DFT results

[r2SCAN on r2SCAN+rVV10 geometries] bare Cu(111), surface Cu atom (bonded to 9 Cu, and to C and Co of the adsorbate; 0.1 Å above the adsorbate-free surface's top heavy atom; one of 6 alike) beside reacted Co2(CO)8 (split into 2 × C4CoO4 (on Cu)), coverage 1.14 per nm² (remark: other products may be lower): ground-state q_Bader(Cu) = 0.07 e, Cu Bader charge (core-hole state, incl. hole charge) = 0.56 e, CLS_max − CLS_min for Cu 2p3/2 over like atoms (initial state) = 0.12 eV